DFT results

- Si (211) surface in Fd$\bar{3}$m, No. 227, 18.9 Å slab, a cut that shares one atomic plane's atoms between the two sides, reconstructed in a cell of 3.85 × 18.84 Å, for the Si atom 1.53 Å below the outermost atom: r2SCAN meta-GGA (remark: may depend on the slab's thickness; the slab may have begun to change phase, so it may depend on the thickness) Bader charge -0.04 e, shortest Si-Si distance 2.332 Å, atomic magnetic moment 0.02 μB
- zinc-blende SiGe in F-43m, interstitial Co, an ordered alloy, net spin 2 μB at charge +1 and 3 μB at charge 0: HISS (remark: such values missed their lab check) vertical emission energy if radiative (electron capture at charge +1) 0.06 eV, vertical photoionization energy (electron release from charge 0) 0.08 eV, vertical emission energy if radiative (hole capture at charge 0) 1.27 eV, vertical photoionization energy (hole release from charge +1) 1.29 eV
- (10$\bar{1}$0) face of AlN whose topmost Al atoms each carry one NH$_{2}$ and whose topmost N atoms each carry one H, band of the scissor of NH2 bonded to Al and Hf (one mode per cell) at the reacting site after the step N-H* + Hf(NEtMe)4 → N-Hf(NEtMe)3* + HNEtMe, 0.9 nm² supercell: r2SCAN+rVV10 (remark: not checked against measurements; noisy force constants; the product may have lower forms) infrared intensity (per cell, field normal to the surface) 0.3 km/mol
- bare TiN(100) surface, reaction [C6H6N]* + Ru(C6H6)(chd) → [C6H6N]Ru(C6H6)* + chd (Ru(C6H6)(chd) = (benzene)(1,3-cyclohexadiene)ruthenium) at a full inhibitor layer of aniline (bound by aniline → C6H6N* + ½ H2; 4.5 per nm²), 1.78 nm² supercell, gas pressure 10 Pa: transition-state theory on rev-vdW-DF2//r2SCAN+rVV10 (remark: not checked against measurements; from a constrained structure, not a true saddle; with estimated vibrations) Arrhenius activation energy of the reaction from the adsorbed state (250 °C) 5.56 eV, log10 of the rate constant of the reaction from the adsorbed state in s⁻¹ (250 °C) -40.6, log10 of the reaction probability per collision (250 °C) -54.8
- Ni adatom on a free-standing 1T-HfSe$_{2}$ monolayer containing a single top-layer Se vacancy, at the saddle point for penetration through the sheet: r2SCAN+rVV10 height above the sheet's mid-plane 0.51 Å, Bader charge of Ni -0.42 e, shortest Ni-Hf distance 2.52 Å, deformation energy of the sheet 0.24 eV
- gas-phase dissociation ZnMe(hfac) → ZnMe + hfac, hfac: hexafluoroacetylacetonato: B2GP-PLYP-D3(BJ)//ωB97X-D3(BJ) (remark: not checked against measurements) bond dissociation energy at 0 K 4.64 eV
- C in Fd$\bar{3}$m, No. 227, Ga substitutional, overall spin moment 1 μB when the defect charge is 0, 0 μB when it is -1: DD-r2SCAN + one-dimensional multiphonon theory with HSE06 coupling (remark: from an extrapolated curve; other routes probably dominate; such values missed their lab check badly, and real capture can be far faster) direct multiphonon capture cross-section at 300 K (hole capture at charge -1) 3.2e-17 cm²
- the gas-phase reaction B(OiPr)3 + H2O → B(OH)(OiPr)2 + iPrOH: transition-state theory on PBE0-D3(BJ) (remark: not checked against measurements; the barrier from the reactants' complex may be much higher) log10 of the rate per molecule in s⁻¹ under 100 Pa of the co-reactant (200 °C) -7.3, log10 of the rate per molecule in s⁻¹ under 100 Pa of the co-reactant (300 °C) -5.7, log10 of the rate per molecule in s⁻¹ under 100 Pa of the co-reactant (400 °C) -4.5
- a-HfO$_{2}$ (6.7 OH/nm²), F atom (bonded to 2 Hf of the surface) of reacted XeF2 (split into Xe (with no bond to the surface) and 2 × F (on Hf)), coverage = 0.84/nm2: PBEsol ΔSCF on r2SCAN+rVV10 geometries (remark: its lab check passed, but had no case like this; one small patch, and a learned potential made the glass; other products may be lower) core-level F 1s binding energy (from the vacuum level of the adsorbate-free surface, calibrated to one measured line) 688.93 eV
- gaseous As(O)H, name: hydridooxoarsenic: ωB97M-V without VV10//ωB97X-D3(BJ) (remark: not checked against measurements) mean static electronic polarizability 4.88 Å³
- F⁻ attack on a SiF$_{3}$-GeH$_{3}$ cluster representing SiGe with Si–Ge bond rupture in aqueous medium, 3 extra explicit H2O, [etchant] = 1 M, associative pathway: LC-ωPBE-D3(BJ)/SMD//B3LYP-D4 (remark: this method missed its lab check; ωB97M-V's barriers for Ge and SiGe are far above those from measured etch rates) Gibbs energy barrier at 25 °C (largest rise from the reactants or any minimum reached first) 74.2 kJ/mol, log10 of the Eyring rate per bond in s⁻¹ (25 °C, 1 mol/L of etchant) -0.2
- Σ3(44$\bar{5}$)/($\bar{2}$$\bar{2}$7)[1$\bar{1}$0] asymmetric tilt boundary of body-centered cubic molybdenum: r2SCAN meta-GGA (remark: not checked against measurements) work of separation 5.64 J/m²
- CH$_{3}$F on Ir(211): rev-vdW-DF2 zero-point energy change on adsorption 0.03 eV, net Bader charge on the adsorbate 0.00 e, work function change on adsorption (one adsorbate per 1.09 nm²) -0.48 eV, highest harmonic wavenumber of the adsorbate 3067 cm-1
- H$_{2}$O(a) + O(a) → 2 OH(a) step at the Mo$_{5}$Si$_{3}$(110) surface terminated by Si atoms: optB88-vdW//rev-vdW-DF2 (remark: the same calculation in rev-vdW-DF2 missed its lab check) activation barrier from the separately adsorbed reactants 0.46 eV
- hydrogen interstitial near the heterointerface of an amorphous Al$_{2}$O$_{3}$ film on amorphous InGa$_{3}$Zn$_{2}$O$_{8}$, distance to interface 1 = 0.6 Å, in a-InGa$_{3}$Zn$_{2}$O$_{8}$, CN(O) = 1 at q = +1, CN(Ga) = 1 and CN(Zn) = 1 at q = -1, E$_{F}$ - E$_{VBM}$(a-InGa$_{3}$Zn$_{2}$O$_{8}$) = 0, μ referenced to H$_{2}$ molecules: r2SCAN meta-GGA (remark: one site in one model; the H stays a proton, with its electrons on the stack's own atoms; not converged with the cell's size; not checked against measurements) formation energy (charge 0) 1.59 eV
- Ru in Fm$\bar{3}$m, No. 225, 1/6[11$\bar{2}$](111) slip, 2% in-plane biaxial compression: RPBE on r2SCAN geometries (remark: not checked against measurements) unstable stacking fault energy (relaxed only along the normal) 555 mJ/m², fault energy after the whole slip (relaxed only along the normal) -399 mJ/m²
- isolated neutral V–Sb atom pair, collision: head-on, energy: CM frame, electronic state: lowest found: scalar-relativistic Hartree-Fock (remark: not checked against measurements) distance of closest approach (at 1000 eV) 0.612 Å, distance of closest approach (at 3000 eV) 0.4283 Å
- zinc-blende ZnSe in F$\bar{4}$3m, No. 216, Zn-site Al, charge +1, Td symmetry, local vibrational mode: the only one, 3-fold degenerate: PBEsol at r2SCAN's lattice harmonic wavenumber (64-site cell, one k-point) 338 cm-1
- gas-phase reaction Ir(Me-amd)(cod) → Ir(cod) + Me-amd, Me-amd: N,N'-dimethylacetamidinato, cod: 1,5-cyclooctadiene: ωB97M-V//PBE0-D3(BJ) (remark: not checked against measurements; unsure, as CCSD(T) disagrees) bond dissociation enthalpy at 298 K 459.6 kJ/mol, Gibbs energy of reaction at 298 K and 1 bar 400 kJ/mol, Gibbs energy of reaction at 500 K and 1 bar 356 kJ/mol, Gibbs energy of reaction at 700 K and 1 bar 311 kJ/mol
- gaseous Ni(CO)2(OH2), name: aquadicarbonylnickel: ωB97M-V without VV10//ωB97X-D3(BJ) (remark: not checked against measurements) mean static electronic polarizability 9.98 Å³
- oxygen vacancy in low-density amorphous InGaZnO$_{4}$ (5.53 g/cm³), realization no. 1 of the 168-atom cell: HSE06 hybrid DFT (remark: a learned potential made the glass; not checked against measurements; the RPA puts such levels lower in energy) transition level below conduction band (+2/0, between each charge's most stable site) -0.06 eV
- methylated amorphous SiO$_{2}$ with 2.8 Si-CH$_{3}$/nm² and 1.4 OH/nm² (model of SiOCH), reaction O-H* + SiMe2(tBu)(NMe2) → O-SiMe2(tBu)* + HNMe2 (SiMe2(tBu)(NMe2) = (tert-butyl)(dimethylamino)dimethylsilane), 1.45 nm² supercell, gas pressure 10 Pa: transition-state theory on optB88-vdW//r2SCAN+rVV10 (remark: r2SCAN+rVV10 missed its lab check on sticking probabilities; one patch of a glass that a learned potential made; the slab may have a lower form) log10 of the net rate per site in s⁻¹, ignoring competing reactions (150 °C) 0.8, log10 of the net rate per site in s⁻¹, ignoring competing reactions (250 °C) -0.1, log10 of the net rate per site in s⁻¹, ignoring competing reactions (350 °C) -0.6, log10 of the net rate per site in s⁻¹, ignoring competing reactions (450 °C) -1.0
- Si–N bond-breaking reaction of SiF$_{3}$-N(SiH$_{3}$)$_{2}$ (a cluster representing silicon nitride) with F⁻ and NH$_{4}$⁺ in water, 3 extra explicit H2O, [preassociated etchant] = 1 M, associative mechanism: ωB97M-V/SMD//B3LYP-D4 (remark: this method missed its lab check; the change with temperature is unreliable; ωB97M-V's Si-N barriers are far below those from measured etch rates) Gibbs energy barrier at 80 °C (largest rise from the reactants or any minimum reached first) 41.1 kJ/mol, log10 of the Eyring rate per bond in s⁻¹ (80 °C, 1 mol/L of preassociated etchant) 6.8
- AbA/CaC/AcA/CbC/BcB-stacked 5-layer MoS$_{2}$, stacking notation starts at the bottom, capitals mark anions: rev-vdW-DF2 (remark: not checked against measurements) lattice constant (fixed at the lone layer's) 3.163 Å, interlayer binding energy (per interface) 22.71 meV/Å², electrostatic potential step (vacuum above minus below) -0.2 mV, out-of-plane 2D polarization (positive upward) -0.002 pC/m
- pristine W(110), reaction Hf(NEtMe)4 → Hf(NEtMe)3* + NEtMe* (Hf(NEtMe)4 = tetrakis(ethylmethylamido)hafnium), 1.13 nm² supercell, gas pressure 10 Pa: transition-state theory on optB88-vdW//r2SCAN+rVV10 (remark: r2SCAN+rVV10 missed its lab check on sticking probabilities; crowded by its periodic images; with estimated vibrations) log10 of the rate constant of the reaction from the adsorbed state in s⁻¹ (250 °C) 8.0
- Σ9 (110) twist grain boundary in fcc Rh: r2SCAN meta-GGA (remark: this method missed its lab check) grain boundary energy 1.677 J/m², excess volume per area 0.33 Å
- the reaction SiClN(CH3)2* → N(CH3)2* + SiCl* on Ni-terminated δ-Ni2Si(100) (axes b < a < c): optB88-vdW//rev-vdW-DF2 (remark: the same calculation in rev-vdW-DF2 missed its lab check) activation barrier from the adsorbed reactant 1.02 eV
- amorphous In-Zn-O with In:Zn = 1:3, Zn atom (bonded to 4 O; 2.69 Å from the defect) at an O vacancy holding two H (charge 0; as two H on metals; the missing O was bonded to 1 In and 3 Zn; nearest metals Zn at 1.9 Å, Zn at 2.1 Å, Zn at 2.2 Å, In at 2.3 Å and Zn at 3.0 Å): HSE06 on r2SCAN geometries (remark: such values missed their lab check; a learned potential made the glass) quadrupole coupling C_Q of ⁶⁷Zn -22.2 MHz
- additional Al atom in F-doped silica glass (SiOF) with 7% F, net charge +3, Fermi energy at midgap, cell average over ground-state sites: DD-PBE0 on r2SCAN geometries (remark: not checked against measurements; the glass is a bond-switching model) solution energy (against a free Al atom) -0.91 eV
- rutile GeO$_{2}$ in P4$_{2}$/mnm, No. 136, O-site C, charge state 0, defect concentration 1×10²⁰ cm⁻³, orientational average: PBEsol (partly with r2SCAN force constants) + T-matrix and Boltzmann transport (remark: the same calculation in r2SCAN missed its lab check; the change in the bonds probably reaches beyond the atoms calculated) lattice thermal conductivity at 300 K (free paths limited by boundaries to 20 nm) 12.6 W/(m K), lattice thermal conductivity at 300 K (free paths limited by boundaries to 100 nm) 21.6 W/(m K), lattice thermal conductivity at 300 K (free paths limited by boundaries to 1000 nm) 31.7 W/(m K)
- surface reaction Ta(NH$_{2}$)I$_{2}$(a) → Ta(NH$_{2}$)I(a) + I(a) on the N termination of ε-TaN(10$\bar{1}$1): RPBE//rev-vdW-DF2 activation barrier from the adsorbed reactant 0.13 eV
- pristine Co(0001), reaction Ru(tmm)(CO)3 → Ru(tmm)(CO)2* + CO* (Ru(tmm)(CO)3 = tricarbonyl(trimethylenemethane)ruthenium) at a full inhibitor layer of aniline (bound by aniline → C6H6N* + ½ H2; 2.0 per nm²), 1.47 nm² surface unit cell: optB88-vdW//r2SCAN+rVV10 (remark: not checked against measurements; the inhibitors move aside, over an unknown barrier; the top may be a constrained point on the way into the layer) transition-state energy (relative to the separated reactants) 0.07 eV, shift of the transition-state energy by the inhibitor (inhibited less uninhibited surface, each at its best site) 2.29 eV